First-principles data

Calculations on the band of the antisymmetric C-H stretch of CH3 bonded to N (the higher in wavenumber of 2 such; 2 modes per cell) at the reacting site after the step O-Mo(NMe2)3* → O-MoH(NMe2)2* + MeN=CH2 (earlier: Mo(NMe2)4 binds at O-H and loses NMe2 as HNMe2) on hydroxylated α-cristobalite SiO2(101) (single silanols, 4.9 OH/nm²) (1.6 nm² cell) with r2SCAN+rVV10 (remark: the product may have lower forms) yield a mean length of the stretching bonds of 1.090 Å and a Cartesian force constant between the bond's two atoms (along the bond) of 30.6 eV/Å².